r²SCAN+rVV10 with independent particles and HSE06's gap, where absorption reaches 1 per μm gives double perovskite Cs2InSbCl6 an E(α = 1 μm⁻¹) of 0.77 eV.
r²SCAN with independent particles and HSE06's gap, where absorption reaches 1 per μm predicts that NbOBrCl (C2/c) (gap: HSE06, wavelength: 496, thickness: 500) (remark: 0.32 eV above the gap) has an E(α = 1 μm⁻¹) of 2.14 eV.
an independent-particle absorption spectrum (r²SCAN+rVV10, shifted to HSE06's gap) gives RbSnBrF2 (P21/m) (remark: by direct transitions alone, 0.02 eV above the indirect gap) an E(α = 1 μm⁻¹) of 3.94 eV.
r²SCAN with independent particles and HSE06's gap, where absorption reaches 1 per μm predicts that K4NbSe4F (P-43m, No. 215) (remark: by direct transitions alone, 0.13 eV above the indirect gap) has an E(α = 1 μm⁻¹) of 3.17 eV.
r²SCAN+rVV10 with independent particles and HSE06's gap, where absorption reaches 1 per μm predicts that GaO (Pnnm, No. 58) (remark: by direct transitions alone, 0.06 eV above the indirect gap) has an E(α = 1 μm⁻¹) of 2.95 eV.
r²SCAN with independent particles and rev-vdW-DF2's gap, where absorption reaches 1 per μm gives ZnSb2Br2 (R-3m, No. 166) (remark: 1.00 eV above the gap) an E(α = 1 μm⁻¹) of 1.07 eV.
an independent-particle absorption spectrum (r²SCAN, shifted to G0W0's gap) gives Ba2TiSnO6 (R-3m, No. 166) an E(α = 1 μm⁻¹) of 4.53 eV, a 230 nm birefringence of 0.130, a refractive index n (λ = 230 nm) of 2.97 and a calculated energy of the absorption threshold above the fundamental gap of 0.22 eV.
r²SCAN with independent particles and r²SCAN's gap, where absorption reaches 1 per μm gives CdZn2O3 (Cmc21) an E(α = 1 μm⁻¹) of 0.74 eV.
r²SCAN with independent particles and HSE06's gap, where absorption reaches 1 per μm predicts that delafossite CuInO2 (remark: by direct transitions alone, 1.39 eV above the indirect gap) has an E(α = 1 μm⁻¹) of 3.08 eV.
r²SCAN with independent particles and G0W0's gap, where absorption reaches 1 per μm predicts that SnWO4 (P21/c) (gap: G0W0, wavelength: 589, thickness: 500) has an E(α = 1 μm⁻¹) of 3.71 eV.
r²SCAN with independent particles and HSE06's gap, where absorption reaches 1 per μm predicts that RbKWO4 (C2/m, No. 12) (gap: HSE06, wavelength: 589, thickness: 500) (remark: by direct transitions alone, 0.48 eV above the indirect gap) has an E(α = 1 μm⁻¹) of 6.68 eV.
r²SCAN with independent particles and r²SCAN's gap, where absorption reaches 1 per μm predicts that Ba2RuH6 (Fm-3m, No. 225) (remark: by direct transitions alone, 0.43 eV above the indirect gap) has an E(α = 1 μm⁻¹) of 2.58 eV.
r²SCAN with independent particles and HSE06's gap, where absorption reaches 1 per μm predicts that MgB2C2 (P-3m1, No. 164) (remark: by direct transitions alone, 1.30 eV above the indirect gap) has an E(α = 1 μm⁻¹) of 4.20 eV.
r²SCAN+D4 with independent particles and r²SCAN+D4's gap, where absorption reaches 1 per μm gives LaLuCCl2 (P3m1, No. 156) an E(α = 1 μm⁻¹) of 1.12 eV.
r²SCAN+rVV10 with independent particles and HSE06's gap, where absorption reaches 1 per μm predicts that MgIn2Se4 (R-3m, No. 166) (remark: 0.63 eV above the gap) has an E(α = 1 μm⁻¹) of 1.92 eV.
r²SCAN with independent particles and HSE06's gap, where absorption reaches 1 per μm gives Li3AlAs2 (Ibam, No. 72) (remark: by direct transitions alone, 0.76 eV above the indirect gap) an E(α = 1 μm⁻¹) of 2.46 eV.